With DFT-r2SCAN, we obtain for a neutral zirconium-site vacancy (VZr) in Hf4Zr16O37S (P1) a change of the net moment by a vacancy of 0.00 μB.

Calculations on SrPd(CN)4 (I4/m) with r²SCAN+rVV10 yield a volume of 19.8 Å³/atom.

Calculations on a neutral tellurium-site vacancy (VTe) in Li5InAs2Te (I-4m2) with r²SCAN+rVV10 yield a change of the net moment by a vacancy of 0.00 μB.

Calculations on the (110) Hf2Sb surface (I4/mmm) with DFT-PBEsol yield a surface energy of 1.52 J/m2.

With r²SCAN+rVV10, we obtain for the (310) Ta3P surface (I-42m) a surface energy of 2.91 J/m2.

With r²SCAN+rVV10, we obtain for GdIn17As6TeSe35 (P1) a volume of 27.6 Å³/atom.

Calculations on CuSe2O7 (C2/c) with r²SCAN+U+rVV10 yield a shear modulus of 14 GPa and a Young's modulus of 37 GPa.

With the study of doping limits (r²SCAN+rVV10, against HSE06's band edges), we obtain for KTl3In4Te8 (P422) a p-type doping limit above the valence-band top of 0.00 eV and a n-type doping limit below the conduction-band bottom of -0.18 eV.

Calculations on interstitial He in ScNi4As2 (P42/mnm) with DFT-r2SCAN yield a change of the cell's net moment with one He atom added of 0.00 μB.

With DFT-r2SCAN, we obtain for the (001) surface of Mo5PtGe2 (I4/mcm) a work function of 4.21 eV.

Calculations on HgZn2Be2Te5 (I-4m2) with r²SCAN+rVV10 yield a formation energy of -0.40 eV/atom.

Calculations on the (101) SmCu2Si2 surface (I4/mmm) with DFT-r2SCAN yield a surface energy of 1.68 J/m2.